Formula, System, Functional, Remark, Ru–O distance of the forming or breaking bond in the activated complex [Å], Ru–C distance of the forming or breaking bond in the activated complex [Å]
amorphous TiO2 with 4.1 OH per 100 Å² of surface, "reaction [C2H5O]* + Ru(tmm)(CO)3 → [C2H5O]Ru(tmm)(CO)2* + CO (Ru(tmm)(CO)3 = tricarbonyl(trimethylenemethane)ruthenium) at a full inhibitor layer of ethanol (bound by EtOH + OH* → C2H5O* + H2O; 4.1 per nm²), less one molecule per cell,, 1.46 nm² cell", r2SCAN+rVV10, an unconfirmed saddle; one patch of a glass that a learned potential made, 2.66, 2.77
amorphous SiO2 with 4.1 OH per 100 Å² of surface, "reaction Ru(tmm)(CO)3 → Ru(tmm)(CO)2* + CO (Ru(tmm)(CO)3 = tricarbonyl(trimethylenemethane)ruthenium) at a full inhibitor layer of butyltrihydroxysilane (bound by Si(nBu)(OH)3 + H* → SiC4H11O2* + H2O; 2.8 per nm²), less one molecule per cell,, 1.45 nm² cell", r2SCAN+rVV10, one patch of a glass that a learned potential made; the slab has a lower form, 2.83, 3.11